First-principles data

Compound, Symmetry, System, Functional, Lowest optical phonon at the zone centre (negative if imaginary) [cm⁻¹]
GeSiN2O, Cm, -0.5% biaxial strain in the (001) plane, PBE, 207.3
Heusler ScAg2In, -, -, CHGNet 0.3.0 (machine-learned potential), 72.34